regular Si atom (as a self-trapping site) near the interface of amorphous HfO2 on amorphous SiO2, within a-SiO2, 2.9 Å beyond interface 1, first shell of 4 O; TASK (remark: one site in one model; shallow levels aren't counted); only stable charge state within the gap of amorphous HfO2: 0.00 e
CH2CH(CH)O_ads on rhodium (100); r²SCAN+rVV10//rev-vdW-DF2 (remark: the same calculation in rev-vdW-DF2 missed its lab check); energy of formation from CH4(g), H2O(g) and H2(g): 3.14 eV
substitutional antimony on an tungsten site in a-W2C, averaged over sites; r2SCAN (remark: not checked against measurements; a learned potential made the glass; some hops differ from the host atom's; only 2 sites gave a value; sites were chosen for an easy hop of the host's atom); binding energy of the solute–V_W pair at neighbouring sites (positive = bound): 0.06 eV
fluorinated α-Al2O3(0001) with 10.2 F/nm², ligand transfer F* + AlCl(CH3)2 → CH3* + AlFCl(CH3), which hands CH3 to a top Al atom (originally bonded to 2 O and 2 F; already with 2 CH3 in place of as many F), 1.37 nm^2 surface supercell; HSE06-D3(BJ)//r²SCAN+rVV10 (remark: not checked against measurements; the starting surface has a lower form); pre-reaction adsorption energy, negative for a bound state: -1.61 eV; final-state energy before desorption, relative to the separated reactants: 0.81 eV
formation of neutral [Sn(CH2N5)(OH)(H2O)2] and H⁺ from the [Sn(CH3N5)(OH)(H2O)2]⁺ cation in water, ligand, in any protonation state: 5-aminotetrazolate; LC-ωPBE-D3(BJ)/SMD//B3LYP-D4 with no outer waters and a literature proton hydration energy (remark: the same calculation in ωB97M-V/SMD missed its lab check; the method's mean absolute error on like measurements is 4.1 log units); pK_a at 25 °C: 8.0
wurtzite aluminum nitride, Pd_Al defect, charge -3, atom: N with 3 Al at 1.79 to 1.80 Å and 1 Pd at 2.19 Å, 2.2 Å from the defect; PBEsol ΔSCF on r²SCAN geometries (remark: such values missed their lab check); EB(N 1s) − EB(N 1s, perfect crystal): -2.46 eV
hydroxylated (-111) surface of monoclinic HfO2 with 2.3 terminal OH/nm² and 2.3 bridging OH/nm², loss peak (mostly the O-H stretch of OH bonded to Hf) in the infrared difference spectrum (after less before, reacting groups only, field normal to the surface, 20 cm-1 line width) of the step O-H* + ZrCl4 → O-ZrCl3* + HCl, supercell cross-section 1.3 nm²; r²SCAN+rVV10 (remark: not checked against measurements; the product may have lower forms); infrared (IR) absorption intensity lost per simulation cell, as for one line of the same height: 12 km/mol
Mg substituting for Al at the Σ5 (310)[001] symmetric tilt grain boundary in L1_2-Al3Sc, solute concentration at the boundary of 1 atom/1.06 nm²; r2SCAN (remark: not checked against measurements); E_seg at the most stable segregation site, relative to a substitutional site in bulk Al3Sc (negative if bound): -0.34 eV
non-crystalline In-Ga oxide of metal composition In:Ga = 2:1, O atom (bonded to 4 In at 2.06 to 2.22 Å), melt-quench model no. 4, without defects; r2SCAN (remark: such values missed their lab check; a learned potential made the glass); ¹⁷O quadrupole coupling C_Q (eQV_zz/h): 2.44 MHz; quadrupolar asymmetry parameter ηQ: 0.44
non-crystalline Ga-Zn oxide of metal composition Ga:Zn = 1:1, O atom (bonded to 1 Ga and 3 Zn at 1.84 to 2.32 Å), melt-quench model no. 4, without defects; HSE06 on r²SCAN geometries (remark: such values missed their lab check; a learned potential made the glass); ¹⁷O quadrupole coupling C_Q (eQV_zz/h): 3.86 MHz
non-crystalline In-Ga oxide of metal composition In:Ga = 3:1, O atom (bonded to 2 In and 2 Ga; 3.30 Å from the defect) at interstitial H (charge +1; as a hydroxyl; nearest metals Ga at 2.5 Å, In at 2.6 Å, In at 2.9 Å, In at 3.0 Å and In at 3.1 Å); LAK on r²SCAN geometries (remark: such values missed their lab check; a learned potential made the glass); ¹⁷O quadrupole coupling C_Q (eQV_zz/h): -3.56 MHz
GaAl7N8 (Cm), Pb_Al defect, alloy with ordered site occupancy, 2a crystallographic site with 4 adjacent nitrogen atoms, 1.90 Å away on average, μi set to the energy per atom of each pure element; HSE06 (remark: not checked against measurements); formation energy with the Fermi level at midgap: 6.48 eV; stable charge state q at midgap EF: 1 e; defect formation energy ΔHD,q (q = +1, EF = EV): 3.86 eV; defect formation energy ΔHD,q (q = 0, EF = EV): 7.25 eV; defect formation energy ΔHD,q (q = -1, EF = EV): 10.80 eV
zinc-blende GaAs (F-43m), interstitial W, charge +2, spin 1, about C3v symmetry, nucleus: W with 4 Ga at 2.56 to 2.69 Å and 6 As at 2.78 to 2.85 Å, part of the defect and with the most spin; PBEsol on HSE06 geometries; Voronoi atomic spin population ρ: 1.181 electrons
the aqueous cleavage of the Si-N bond of Si(NH2)(OH)2-NHSiH3 (a cluster model of silicon nitride) by HF with H3PO4, 3 further explicit waters, etchant at 1 mol/L, its parts already together, associative path; LC-ωPBE-D3(BJ)/SMD//B3LYP-D4 (remark: this method missed its lab check); G_rel of the 3rd intermediate (adduct, T = 25 °C, zero at isolated reactants): -74.5 kJ mol⁻¹; ΔG(TS4) vs. separated reactants (3 H transfers, 25 °C): -26.0 kJ mol⁻¹; Gibbs free energy of the fourth intermediate (adduct) relative to the separated reactants at 25 °C: -23.7 kJ mol⁻¹; ΔG of TS5 (Si–O cleavage) vs. separated reactants at 25 °C: -13.2 kJ mol⁻¹; G_rel of the 5th intermediate (adduct, T = 25 °C, referenced to separated reactants): -59.9 kJ mol⁻¹; Gibbs free energy of the product complex relative to the separated reactants at 25 °C: -88.1 kJ mol⁻¹
isolated Ru_ad on Ir(111) with a 1/4 ML C adlayer; RPBE (remark: the same calculation in r2SCAN+rVV10 missed its lab check on metal adatoms; the added element's arrangement is assumed); atomic adsorption energy with respect to the isolated atom (negative means binding): -6.619 eV
beta-gallium oxide (C2/m), Sr_Ga defect, 6-fold O-coordinated Ga site, mean distance 2.00 Å, total magnetic moment 1 μB for q = 0 and 0 μB for q = -1; HSE06 (remark: the same atoms are lower as another defect; the carrier changes its orbital on the way; such barriers missed their lab check, and real ones can be far lower); classical activation energy for electron capture at charge 0, from the CC diagram: 0.46 eV; Marcus-theory energy barrier to electron capture, initial charge 0: 0.99 eV